formula  case  theory  remark  std. dev. of formation energy over sites, q = 0 [eV]
a-InGaZnO (In:Ga:Zn = 1:1:2) with one O atom replaced by N  EF = CBM, chemical-potential references ½N2, ½O2  HISS  a learned potential made the glass; not checked against measurements, and a related check on crystals missed; a single hole may be bound too weakly  0.22